DFT results

According to HSE06, FeCo2NiSe6 (space group R3) has a N(E) within ~0.4 eV of E_F of 0.297 states/eV per atom.
At the r2SCAN+D3(BJ) level, a neutral Ti-on-Zr antisite (site 2 of 2) in a sheet of Zr2TiPdTe8 (36-atom cell) shows a WF of 4.86 eV.
According to PBEsol, the (100) orthorhombic Sc3Ir2Cu surface (space group No. 65) (9.1-Å-thick slab) has a N(E) within ~0.2 eV of E_F of 0.572 states/eV per atom.
At the HSE06 level, hexagonal Sr8Zn6SF27 (space group No. 174) shows a length of lattice vector a of 6.887 Å and a lattice parameter c of 14.49 Å.